Formula & Space group & Case & Method & Formation energy [eV/atom] \\
\hline
SiOS & P212121 & - & r2SCAN+rVV10 & -1.82 \\
BaSrSb & I4/mmm & - & r2SCAN+rVV10 & -1.12 \\
Fe$_{2}$Al & No. 164 & - & r²SCAN & -0.14 \\
Ba$_{2}$Ru$_{3}$ZnP$_{4}$ & No. 129 & - & r2SCAN+rVV10 & -1.01 \\
Pb$_{3}$Mg$_{4}$TiO$_{12}$ & No. 146 & - & r2SCAN+rVV10 & -2.19 \\
CaNi & No. 166 & - & r²SCAN & 0.15 \\
Th$_{2}$Sb$_{2}$N & No. 164 & - & r²SCAN & -0.73 \\
AlOBr & Pmmn & - & r2SCAN+rVV10 & -2.38 \\
Sc$_{2}$BC$_{2}$ & No. 139 & - & r²SCAN & -0.70 \\
Tl$_{2}$CdCl$_{4}$ & No. 227 & - & r2SCAN+rVV10 & -1.23 \\
Ac$_{2}$BiTe & No. 141 & - & r²SCAN & -1.56 \\
ordered Mg$_{0.8}$Zn$_{0.2}$O & No. 87 & - & r²SCAN & -2.69 \\
ThRu$_{2}$SiP & No. 107 & - & GGA-PBEsol & -1.05 \\
Y$_{4}$Sn$_{3}$ & No. 220 & - & r²SCAN & -0.89 \\
Ba2Se2S & I41md & - & r2SCAN+rVV10 & -1.94 \\
RaBa$_{3}$Cu$_{2}$Si$_{2}$ & No. 59 & NM calculation & r²SCAN & -0.27 \\